{"compound": "Sr2FeAs2O6", "space_group": "C2/m, monoclinic", "system": "neutral vacancy on the O sublattice (VO) (3-fold site), 33 atoms per supercell", "method": "PBEsol+DMFT", "maximum long-time d-shell magnetic moment in the paramagnetic phase [μB]": 3.861, "largest instantaneous d-shell magnetic moment [μB]": 3.881}
{"compound": "ordered Ga0.25Al0.75P", "space_group": "Pmm2, orthorhombic", "system": "neutral Al antisite on the Ga site (AlGa), biaxially strained by -0.75% in the (100) plane ({110} in cubic notation), cell of 32 atoms", "method": "PBEsol+D3(BJ)", "median energy of optical excitations [eV]": 4.609}
{"compound": "BaInTeO6", "space_group": "P312, trigonal", "method": "optPBE-vdW", "DOS within ~0.4 eV of EF [states/eV per atom]": 0.786}
{"compound": "In4GaBAs6", "space_group": "P1", "system": "Si substituting for B, 1 in 4", "method": "HSE06", "calculated HOMO-LUMO gap [eV]": 0.000}
{"compound": "ZrAgCu", "space_group": "P-6m2, hexagonal", "system": "neutral interstitial C (C_{i}), 36-atom supercell, elemental reference states", "method": "PET-OMat-S (machine-learned potential)", "ΔEf [eV]": 1.35}
{"compound": "CsCl-type RhIn", "space_group": "Pm-3m", "system": "Hf substituting for Rh, 1 in 16", "method": "SG4", "substitutional energy [eV]": 1.26}
{"compound": "Y6As2PS3", "space_group": "P-1, triclinic", "system": "Se substitutional on S (SeS) (site 2 of 2), 1 out of 9", "method": "PBEsol", "DOS within ~0.4 eV of EF [states/eV per atom]": 0.303}
{"compound": "Ti2Sn", "space_group": "P63/mmc, hexagonal", "system": "Sb substitutional on Sn (SbSn), 1 out of 12", "method": "r²SCAN", "substitutional energy [eV]": -0.15}
{"compound": "Cs4Cl3Br", "space_group": "Pm-3m", "system": "S substituting for Br, 1 in 4", "method": "PET-OMat-S+D3(BJ) (machine-learned potential)", "substitutional energy [eV]": 2.77}
{"compound": "TaTi3C4", "space_group": "Cmmm, orthorhombic", "system": "neutral vacancy on the Ti sublattice (VTi) (site 1 of 2), 32 atoms per supercell", "method": "r2SCAN+D3(BJ)-ATM+SOC", "DOS within ~0.4 eV of EF [states/eV per atom]": 0.236}
{"compound": "ordered AlP0.8Sb0.2", "space_group": "Cm, monoclinic", "method": "HSE06", "calculated largest gap near EF [eV]": 0.572, "calculated HOMO-LUMO gap [eV]": 0.572}
{"compound": "Ca2Bi2O7", "space_group": "Imma", "system": "Ti substituting for Bi (site 2 of 2), 1 in 8", "method": "r²SCAN", "maximum local spin moment [μB]": 0.184}
{"compound": "H2Cd2O3", "system": "neutral O vacancy (6-fold site) in a sheet, 28-atom cell", "method": "BLYP", "ionisation energy [eV]": 1.98}
{"compound": "PbSnSe2", "space_group": "P-1, triclinic", "system": "neutral Pb antisite on the Sn site (PbSn) (site 1 of 2), 24-atom supercell, elemental reference states", "method": "HSE06", "remark": "doubtful: it includes the strain energy of another functional's geometry", "ΔEf [eV]": -0.36}
{"compound": "Ru2CoAl3", "space_group": "P-3m1, trigonal", "method": "SOGGA", "calculated bandgap energy [eV]": 0.00}
{"compound": "CaMgGe", "space_group": "Pnma, orthorhombic", "system": "(001) face, 16.6 Å slab", "method": "r²SCAN", "surface formation energy [J m⁻²]": 0.90}
{"compound": "Au4Sn3", "space_group": "I-43d, cubic", "system": "Bi substitutional on Sn (BiSn), 1 out of 12", "method": "r2SCAN+SOC", "DOS within ~0.4 eV of EF [states/eV per atom]": 0.351}
{"compound": "BaNiGe", "space_group": "Pnma, orthorhombic", "system": "(100) face, 8.8 Å slab", "method": "PBEsol", "WF [eV]": 2.93}
{"compound": "ilmenite NiTiO3", "space_group": "R-3, rhombohedral", "system": "Re substitutional on Ti (ReTi), 1 out of 8", "method": "HSE06", "remark": "not the ground state; doubtful", "calculated largest gap near EF [eV]": 1.663, "calculated HOMO-LUMO gap [eV]": 1.663, "total spin moment ms of the cell [μB]": 13, "maximum local spin moment [μB]": 2.264}
{"compound": "Sc2MoO6", "space_group": "P42/mnm, tetragonal", "system": "(001) face, 9.3 Å slab", "method": "r²SCAN", "electron affinity (EA) [eV]": 2.70}
{"compound": "La3Sb2S", "space_group": "P-3m1", "system": "(10-10) surface, 7.7 Å film", "method": "r²SCAN", "WF [eV]": 2.79}
{"compound": "Cu2HgSiS4", "space_group": "I-42m, tetragonal", "method": "r²SCAN", "mass per unit volume [g cm⁻³]": 5.231, "average distance from each atom to its closest neighbor [Å]": 2.239, "cell parameter a [Å]": 5.469, "lattice constant c [Å]": 10.27, "average distance from Cu to its 4 nearest neighbors [Å]": 2.304, "measured": "Cu2HgSiS4 (orthorhombic, Pmn21): density = 5.2271 g/cm³ (X-ray density)"}
{"compound": "3R-LaCuO2", "method": "HSE06", "calculated bandgap energy [eV]": 3.98}
{"compound": "ZrCuSn", "space_group": "P63mc, hexagonal", "method": "HSE06", "DOS within ~0.2 eV of EF [states/eV per atom]": 0.336}